Computed values

r2SCAN+rVV10 run on P63/mmc Ti2AlC(0001) on P4/nmm SrHCl(001) finished: shortest interatomic distance across the interface = 2.53 Å, interfacial dipole = 2.16 eV
r2SCAN+rVV10 run on Pnma Ir3Si4(100) on Pnma Sb2S3(100) finished: shortest interatomic distance across the interface = 2.18 Å, interfacial dipole = 0.23 eV
r2SCAN+rVV10 run on body-centered cubic Nb (110)/cubic CdS (110) interface finished: shortest interatomic distance across the interface = 2.52 Å, interfacial dipole = 0.18 eV
r2SCAN+rVV10 run on rhombohedral Zr3O (0001)/benitoite-type BaTiSi3O9 (11-20) interface finished: shortest interatomic distance across the interface = 2.17 Å, interfacial dipole = -0.19 eV
r2SCAN+rVV10 run on cubic Cs2GeF6 (110)/cubic C (110) interface finished: shortest interatomic distance across the interface = 2.57 Å
r2SCAN+rVV10 run on P63/mmc Ru2B3(10-11) on Ibam SiSe2(010) finished: shortest interatomic distance across the interface = 2.41 Å, interfacial dipole = 0.42 eV
r2SCAN+rVV10 run on trigonal Ti3O (0001)/trigonal La2O3 (0001) interface finished: shortest interatomic distance across the interface = 2.03 Å, interfacial dipole = 2.60 eV
r2SCAN+rVV10 run on orthorhombic TiGe2 (001)/cubic ZnTe (110) interface finished: shortest interatomic distance across the interface = 2.47 Å, interfacial dipole = -0.03 eV